Within GGA-PBE, a two-dimensional crystal of BiSb3Te6 is found to have an a-axis lattice constant of 4.328 Å, a cell parameter along the b axis of 7.516 Å, an average distance from each atom to its closest neighbor of 3.038 Å, a vertical distance between the top and bottom atoms of 7.467 Å, a shortest Bi nearest-neighbour distance of 3.086 Å and a distance from bismuth to the furthest atom in its first coordination sphere of 3.238 Å.

SrBaHf2O6 [P4/mmm] was studied in GGA-PBE, where its a-axis lattice constant equals 4.185 Å, its cell parameter along the c axis equals 8.369 Å, its volumetric mass density equals 7.681 g/cm³ and its average distance from each atom to its closest neighbor equals 2.257 Å.